Calculated properties

At the rev-vdW-DF2 level, Ru(dmpd) adsorbed on Ru(10-11) (dmpd: 2,4-dimethylpentadienyl) shows a total net Bader charge summed over the adsorbate atoms of -0.39 e, a work-function difference between the surface with and without the adsorbate, one adsorbate per 0.93 nm² of -1.13 eV and a highest-frequency harmonic mode of the adsorbate of 3038 cm⁻¹.